Formula	Space group	Theory	Result
CdBeSSe	P$\bar{4}$m2	PET-MAD-S 1.6 (machine-learned potential)	elastic stiffness constant C$_{44}$ 37.00 GPa; polycrystalline Poisson's ratio ν (Hill average) 0.305; v$_{L}$ (polycrystal) 4.847 km/s; polycrystalline shear wave velocity 2.566 km/s; elastic Debye temperature θ$_{D}$ 310.6 K
AlAsSiS	P3m1	PET-MAD-S 1.6+D3(BJ) (machine-learned potential)	elastic stiffness constant C$_{44}$ 11.06 GPa; polycrystalline Poisson's ratio ν (Hill average) 0.243